DFT results

Calculations on cubic PuAl3 (biaxially strained by +3% in the (001) plane) with r2SCAN meta-GGA (remark: doubtful: the result may have an error that comes from the set-up or the analysis) yield a highest spin magnetic moment among all atomic sites of 4.927 Bohr magnetons.